Computed values

Q: What does HSE06 give for Cd3SnTe4 (cadmium tin telluride) in I-42m, #121?
A: The calculated bandgap is 1.2 eV.

As measured, SbSeBr (Pnma) has a band gap of 1.92 eV (single crystal, photoconductivity spectrum).
Q: What does DSH give for SbSeBr (antimony selenide bromide) in Cmc21, #36?
A: The calculated bandgap is 1.5 eV.

Task: estimate the vdW-DF2 result for ordered AlP0.2Sb0.8 in R3m, #160 (under 4.5 GPa pressure).
Answer: calculated bandgap 0.2 eV

Task: estimate the B1WC result for cubic CaSiO3 perovskite in Pm-3m (+3% biaxial strain in the (110) plane).
Answer: calculated bandgap 4.9 eV

Q: What does r2SCAN+rVV10 give for intermetallic Hf2VMo2 in R-3m, #166 ([11-20] axis strained uniaxially by +3.6%)?
A: The calculated bandgap is 0.0 eV.

Task: estimate the PBEsol result for CsLiZnF6 (cesium lithium zinc fluoride) in P312, #149 (strained +1.5% in shear between [11-20] and [1-100]).
Answer: calculated bandgap 0.0 eV

Q: What does HSE06 give for MgCu2Zn2O5 (magnesium copper zinc oxide) in R3m, #160 (remark: doubtful: a missing or small moment may come from starting with too little spin, or none)?
A: The calculated bandgap is 0.0 eV.

Q: What does HSE06 give for epsilon-tricobalt nitride ([0001] axis strained uniaxially by +0.75%)?
A: The calculated bandgap is 0.0 eV.

Q: What does PBEsol+DMFT give for intermetallic Hf2MoAg in P4/mmm, #123?
A: The calculated bandgap is 0.0 eV.

Q: What does LDA give for intermetallic Ti6PtAu in Pm-3, #200 (at the lattice parameters of Ti6PtIn)?
A: The calculated bandgap is 0.0 eV.

Task: estimate the HSE06 result for NiPtF6 in R-3 (-0.75% biaxial strain in the (10-10) plane).
Answer: calculated bandgap 4.4 eV

Task: estimate the PBEsol result for InGa5ScN7 in R3m.
Answer: calculated bandgap 1.0 eV